Formula, Space group, System, Method, Remark, Result, experiment
tetragonal NbAsP, P4/nmm, -, OFR2, -, density of electronic states g(E) within roughly 0.2 eV on either side of the Fermi level 0.405 states/eV per atom, -
cubic Ba2RuZnO6, Fm-3m, +2% uniaxial strain along [111], PBEsol+SOC, not the ground state, density of electronic states g(E) within roughly 0.2 eV on either side of the Fermi level 0.524 states/eV per atom; highest spin magnetic moment among all atomic sites 1.185 μB; maximum magnitude of the site-projected orbital moment 0.061 μB, -
L12 TiRh3, -, -3% uniaxial strain along [001], PBEsol, -, density of electronic states g(E) within roughly 0.2 eV on either side of the Fermi level 0.917 states/eV per atom; avg. Fermi velocity v_F 4.074 10⁵ m/s; strain energy per atom 10.41 meV atom⁻¹; uniaxial normal stress (compression negative) -7.967 GPa, -
rhombohedral KPtF6 (potassium hexafluoroplatinate(V)), R-3, -, HSE12, -, density of electronic states g(E) within roughly 0.2 eV on either side of the Fermi level 0.696 states/eV per atom, -
rhombohedral PdPtH6, R-3, -0.8% biaxial strain in the (10-10) plane, HSE06, -, density of electronic states g(E) within roughly 0.2 eV on either side of the Fermi level 0.107 states/eV per atom; strain energy per atom 0.264 meV atom⁻¹; mean biaxial stress (tension positive) -0.622 GPa, -
tetragonal TaWGe, P4/nmm, on the lattice of TaVGe, r2SCAN, -, density of electronic states g(E) within roughly 0.2 eV on either side of the Fermi level 0.497 states/eV per atom; free-carrier plasma energy averaged over all directions 5.176 eV; intraband plasma frequency ω_p (E ∥ ab) 5.963 eV; unscreened plasma frequency along c 3.042 eV; directionally averaged resistivity–mean free path product 10.86 10⁻¹⁶ Ω m²; ρλ perpendicular to the c-axis 8.510 10⁻¹⁶ Ω m², -
orthorhombic IrAg5, Cmmm, -, r2SCAN+SOC, -, density of electronic states g(E) within roughly 0.2 eV on either side of the Fermi level 0.492 states/eV per atom, -
SrCaRh4Sn4, Cmmm, -1.5% uniaxial strain along [001], PBEsol, -, density of electronic states g(E) within roughly 0.2 eV on either side of the Fermi level 0.394 states/eV per atom; strain energy per atom 1.948 meV atom⁻¹; uniaxial normal stress (compression negative) -1.861 GPa, -
VReS3Se, P3m1, on the lattice of WReS3Se, r2SCAN, "doubtful: the cells may be in different spin or electronic states, so their differences needn't come from the stated change", density of electronic states g(E) within roughly 0.2 eV on either side of the Fermi level 0.560 states/eV per atom, -
rhombohedral WB2 (tungsten diboride), R-3m, -, mBEEF, -, density of electronic states g(E) within roughly 0.2 eV on either side of the Fermi level 0.286 states/eV per atom, -
fcc copper, -, +3.6% shear strain between [001] and [110], vdW-DF2, -, density of electronic states g(E) within roughly 0.2 eV on either side of the Fermi level 0.295 states/eV per atom; avg. Fermi velocity v_F 11.59 10⁵ m/s; free-carrier plasma energy averaged over all directions 9.031 eV; directionally averaged resistivity–mean free path product 7.079 10⁻¹⁶ Ω m²; strain energy per atom 5.252 meV atom⁻¹; shear stress 2.587 GPa, unstrained Cu (Fm-3m): plasma energy = 9.3 eV (optical constants)
MnCo2Sn, Fm-3m, +3% uniaxial strain along [110], HSE06, -, density of electronic states g(E) within roughly 0.2 eV on either side of the Fermi level 0.543 states/eV per atom; spin polarization near the Fermi level -60.51 %; highest spin magnetic moment among all atomic sites 4.127 μB, "unstrained MnCo2Sn (L2_1, Fm-3m): ordered moment = 4 μB (for Mn)"
tetragonal TaWN, P4/nmm, -, PBEsol, -, density of electronic states g(E) within roughly 0.2 eV on either side of the Fermi level 0.246 states/eV per atom; G_H 189.7 GPa; VRH Young's modulus 480.6 GPa; c11 610.7 GPa; c12 231.1 GPa; c13 208.0 GPa, -
rhombohedral LaFe2Al, R-3m, -, HSE06, -, density of electronic states g(E) within roughly 0.2 eV on either side of the Fermi level 0.591 states/eV per atom; spin polarization near the Fermi level -6.81 %; highest spin magnetic moment among all atomic sites 2.928 μB, -
cubic YRh, Pm-3m, on the lattice of ScRh, PBEsol, -, density of electronic states g(E) within roughly 0.2 eV on either side of the Fermi level 0.501 states/eV per atom; avg. Fermi velocity v_F 5.078 10⁵ m/s, -
tetragonal CaZr2Pt2, I4/mmm, -, WC, -, density of electronic states g(E) within roughly 0.2 eV on either side of the Fermi level 0.523 states/eV per atom, -
tetragonal TaNbCu3Al3, P4mm, -, rev-vdW-DF2, -, density of electronic states g(E) within roughly 0.2 eV on either side of the Fermi level 0.523 states/eV per atom, -
hexagonal Pt2Cu3Al3, P-62m, on the lattice of Ni2Cu3Al3, r2SCAN, -, density of electronic states g(E) within roughly 0.2 eV on either side of the Fermi level 0.236 states/eV per atom, -
tetragonal HgHfPd, P4/nmm, -, PBEsol+SOC, -, density of electronic states g(E) within roughly 0.2 eV on either side of the Fermi level 0.524 states/eV per atom, -
CuPd2Al4, Cmmm, -, PBEsol, -, density of electronic states g(E) within roughly 0.2 eV on either side of the Fermi level 0.271 states/eV per atom; G_H 65.42 GPa; VRH Young's modulus 169.5 GPa; isotropic Poisson ratio (VRH) 0.295; aggregate compressional wave velocity V_P 6.077 km/s; transverse wave speed c_T in a polycrystalline solid 3.274 km/s, -
tetragonal Zr2CuAs4, P-4m2, +0.75% biaxial strain in the (001) plane, r2SCAN+SOC, -, density of electronic states g(E) within roughly 0.2 eV on either side of the Fermi level 0.216 states/eV per atom; strain energy per atom 0.961 meV atom⁻¹; mean biaxial stress (tension positive) 1.246 GPa, -
triclinic W8NbMo, P-1, -4.5% biaxial strain in the (001) plane, r2SCAN+SOC, -, density of electronic states g(E) within roughly 0.2 eV on either side of the Fermi level 0.412 states/eV per atom, -
tetragonal Ti5TaSb2, P-4m2, -, WC, -, density of electronic states g(E) within roughly 0.2 eV on either side of the Fermi level 1.557 states/eV per atom, -
orthorhombic AgNi3Al4, Cmmm, -, LAK, -, density of electronic states g(E) within roughly 0.2 eV on either side of the Fermi level 0.316 states/eV per atom, -